Computed values

With PW6B95-D3(BJ)//ωB97X-D3(BJ), we obtain for the gas-phase reaction C6H5NH2 + Si(OH)(OSiH3)3 → H2O + Si(OSiH3)3(NHC6H5) (second reactant: a molecular model of a lone silanol; surface modeled: silica) (remark: not checked against measurements) a ΔH_rxn at 298 K of 31.8 kJ/mol.

Calculations on the gas-phase reaction cyclo[C(CH3)CH2CH2CH2CH] → cyclo[C(CH3)CHCH2CH2CH] + H with ωB97M(2)//PBE0-D3(BJ) (remark: not checked against measurements) yield an enthalpy of reaction at 298 K of 358.7 kJ/mol.

Calculations on the gas-phase reaction Co(acac)(CO)2 + NH3 → Co(NH2)(CO)2 + Hacac (acac: acetylacetonato) with PBE0-D3(BJ) (remark: not checked against measurements; a ground state's spin is unsure) yield an enthalpy of reaction at 298 K of 128.5 kJ/mol and a reaction entropy change at 298 K, 1 bar of 50 J/(mol K).

With ωB97M-V//PBE0-D3(BJ), we obtain for the gas-phase reaction YMe3 + NH3 → YMe2(NH2) + CH4 (remark: not checked against measurements) an enthalpy of reaction at 298 K of -125.9 kJ/mol, a ΔrG (298 K, 1 bar) of -125 kJ/mol, a ΔrG (500 K, 1 bar) of -124 kJ/mol and a ΔrG (700 K, 1 bar) of -124 kJ/mol.

With ωB97M-V//ωB97X-D3(BJ), we obtain for the gas-phase abstraction Mo(N(CH3)2)4 + H → Mo(CH3NCH2)(N(CH3)2)3 + H2 (remark: this method missed its lab check on transition metals' reaction enthalpies) a ΔH_rxn at 298 K of -130.8 kJ/mol, a Gibbs free energy of reaction at 100 °C and 1 bar of -140.1 kJ/mol, a Gibbs free energy of reaction at 200 °C and 1 bar of -143.2 kJ/mol, a Gibbs free energy of reaction at 300 °C and 1 bar of -146.4 kJ/mol and a Gibbs free energy of reaction at 400 °C and 1 bar of -149.8 kJ/mol.

With r2SCAN-D4//PBE0-D3(BJ), we obtain for the gas-phase reaction Al(CH3CH(CH2)CH3)2(CH3) → Al(CH3CH(CH2)CH3)(CH3CHCH2)(CH3) + CH3 (remark: not checked against measurements) an enthalpy of reaction at 298 K of 279.3 kJ/mol.

With CCSD(T)//ωB97X-D3(BJ), we obtain for the reaction of SnCl₄ with SiH₄ to form Sn(SiH₃)Cl₃ and HCl in the gas phase (remark: not checked against measurements) a ΔH_rxn at 298 K of 33.6 kJ/mol.

With r2SCAN-D4//ωB97X-D3(BJ), we obtain for the gas-phase insertion Co(tmeda)Cl2 + SiCl2 → Co(SiCl3)(tmeda)Cl (tmeda: tetramethylethylenediamine) (remark: the same calculation in ωB97M-V missed its lab check on transition metals' reaction enthalpies) a ΔH_rxn at 298 K of -154.3 kJ/mol.

With PW6B95-D3(BJ)//ωB97X-D3(BJ), we obtain for the oxidative addition RhCl(PF₃)(g) + N₂H₄(g) → Rh(NH₂)₂Cl(PF₃)(g) (remark: the same calculation in ωB97M-V missed its lab check on transition metals' reaction enthalpies; the path may end in a higher isomer of the product) a ΔH_rxn at 298 K of -177.3 kJ/mol.

With r2SCAN-D4//PBE0-D3(BJ), we obtain for the gas-phase reaction cyclo[C(CH3)(SiH3)CHCHCHCH] → cyclo[C(SiH3)CHCHCHCH] + CH3 (remark: not checked against measurements) an enthalpy of reaction at 298 K of 269.5 kJ/mol.

With ωB97M(2)//PBE0-D3(BJ), we obtain for the gas-phase reaction Si(OtBu)4 + H2O → Si(OH)(OtBu)3 + tBuOH (remark: not checked against measurements) an enthalpy of reaction at 298 K of 9.0 kJ/mol.

With ωB97M-V//ωB97X-D3(BJ), we obtain for the homogeneous gas reaction in which ZrF₄ and AlI₃ swap ligands to yield ZrF₃I and AlFI₂ (remark: not checked against measurements) a ΔH_rxn at 298 K of 6.3 kJ/mol, a Gibbs free energy of reaction at 100 °C and 1 bar of -2.5 kJ/mol, a Gibbs free energy of reaction at 200 °C and 1 bar of -5.0 kJ/mol, a Gibbs free energy of reaction at 300 °C and 1 bar of -7.5 kJ/mol and a Gibbs free energy of reaction at 400 °C and 1 bar of -10.0 kJ/mol.